First-principles data

| formula | space group | method | remark | formation energy per atom [eV per atom] |
|---|---|---|---|---|
| GaAlO₃ | R3m, #160 | PBE+D3(BJ) | - | -2.3 |
| ThFe2CSi | Cmcm | DFT-r2SCAN | doubtful: it includes the strain energy of another functional's geometry | -0.3 |
| ordered Ga₀.₃₇₅Al₀.₆₂₅Sb₀.₂₅As₀.₇₅ | Cm, #8 | DFT-PBE | - | -0.3 |
| ordered In₀.₈Ga₀.₂P₀.₆Sb₀.₄ | R3m, #160 | PET-MAD-S 1.6 (machine-learned potential) | - | -0.2 |